Calculated properties

1. a-InGaZnO (In:Ga:Zn = 4:2:3), Ga atom (with a share of the trapped electrons; neighbours O at 1.85, 1.85 and 1.87 Å; nearest metal In at 2.57 Å; 2.69 Å from the defect) at interstitial H (charge -1; as a hydroxyl; nearest metals Zn at 2.4 Å, Zn at 2.6 Å, Ga at 2.7 Å, In at 2.8 Å and In at 2.8 Å): r2SCAN ΔSCF (remark: not checked against measurements; a learned potential made the glass; metals trap two of the electrons, and in HSE06 such forms are almost never as stable as charge +1; without the cell's charged background, about 0.2 eV higher per unit of positive charge) core-level Ga 2p binding-energy shift (relative to its element's mean in the defect-free film) -0.55 eV
2. Ga-doped layered hexagonal Al0.75Sc0.25N (16.7% of cation sites, layers held flat), epitaxially strained to the (0001) plane of the wurtzite phase at 0% biaxial strain, single Al28Sc12Ga8N48 SQS: r2SCAN (remark: not checked against measurements) lattice constant a 3.231 Å, lattice constant c 4.583 Å
3. gaseous ZnMe(SMe), name: (methanethiolato)(methyl)zinc: CCSD(T)//ωB97X-D3(BJ) (remark: not checked against measurements) vertical ionization energy 8.76 eV, adiabatic ionization energy 8.61 eV
4. fcc Cu, substitutional Cd: r2SCAN (remark: the same calculation in PBEsol missed its lab check) isotropic principal value of the elastic dipole (positive if it expands the crystal) 8.6 eV
5. amorphous HfO2 surface with an OH density of 6.7 nm⁻², reaction O-H* + B2H6 → O-B2H5* + H2, A = 1.19 nm² per cell: ωB97M-V//r2SCAN+rVV10 (remark: r2SCAN+rVV10 missed its lab check on barriers; a lower path may exist; one patch of a glass that a learned potential made; other bonds change too) activation barrier (from the adsorbed state) 1.13 eV, transition-state energy (relative to the separated reactants) 0.50 eV, largest barrier from a minimum on the path itself 1.34 eV
6. OH-terminated amorphous SiO2 (4.1 OH nm⁻²), O atom (in a molecule with no bond to the surface; bonded to C; accepting 2 H bonds from O) of intact adsorbed MeCHO, areal coverage of 0.69 per square nanometer: HSE06 ΔSCF on r2SCAN+rVV10 geometries (remark: its lab check passed, but had no case like this; one small patch, and a learned potential made the glass; the surface is metastable, as it has a lower form; at best metastable, as a reacted form is lower; less sure, as electrons probably drifted into a level that the hole pulls down) core-level O 1s binding energy (from the vacuum level of the adsorbate-free surface, calibrated to one measured line) 539.05 eV, core-level O 1s binding-energy shift (relative to the substrate's own line) 0.88 eV
7. a-InGaZnO (In:Ga:Zn = 5:1:6), 30 In atoms, defect-free, melt-quenched sample 2: r2SCAN (remark: not checked against measurements; a learned potential made the glass) standard deviation over atoms of the initial-state In 1s shift 0.32 eV, lowest initial-state In 1s binding-energy shift (relative to their mean) -0.62 eV, highest initial-state In 1s binding-energy shift (relative to their mean) 0.90 eV
8. the reactant complex of the gas-phase reaction Si(CH3)3(OCH3) + Si(OH)(OSiH3)3 → Si(OH)(CH3)3 + Si(OCH3)(OSiH3)3, singlet; second reactant: a molecular model of a lone silanol; surface modeled: silica: ωB97M-V//ωB97X-D3(BJ) (remark: not checked against measurements) enthalpy at 298 K relative to the separated reactants -41.8 kJ/mol